Calculated properties

HSE run on cubic GaAs, B–vacancy complex (B_Ga–V_Ga), charge -1, spin 1, about Cs symmetry, nucleus: As with 4 Ga at 2.45 to 2.48 Å, 4.07 Å from the atom with the most spin, mean of 2 alike finished: ⁷⁵As NQCC = 12.4 MHz, EFG asymmetry parameter η = 0.61, N↑ − N↓ in the atom's Voronoi cell = 0.041 electrons, s-orbital spin population in the atom's PAW sphere = 0.001 electrons, site-projected net spin of p character (PAW sphere) = 0.024 electrons